Computed values

PET-MAD-S 1.6 (machine-learned potential) predicts that MgHgTe2 (space group P3m1) (at 3 GPa) has a mean lattice thermal conductivity at 300 K of 1.130 W/(m K), a lattice thermal conductivity across the c axis at 300 K of 1.284 W/(m K), a lattice thermal conductivity along the c axis at 300 K of 0.821 W/(m K) and a mean lattice thermal conductivity at 300 K with a single isotope of each element of 1.134 W/(m K). DFT (PBEsol) predicts that Zn2TeSe (space group P-4m2) has a mean lattice thermal conductivity at 300 K of 12.99 W/(m K), a lattice thermal conductivity across the c axis at 300 K of 13.09 W/(m K), a lattice thermal conductivity along the c axis at 300 K of 12.80 W/(m K) and a mean lattice thermal conductivity at 300 K with a single isotope of each element of 13.48 W/(m K). DFT (r2SCAN) gives BeZn2SSe2 (space group Imm2) a mean lattice thermal conductivity at 300 K of 15.44 W/(m K) and a mean lattice thermal conductivity at 300 K with a single isotope of each element of 16.18 W/(m K). PET-OMAD-S (machine-learned potential) gives MgS2 (space group Pa-3) (+2% biaxial strain parallel to (001)) a mean lattice thermal conductivity at 300 K of 8.302 W/(m K) and a mean lattice thermal conductivity at 300 K with a single isotope of each element of 8.454 W/(m K).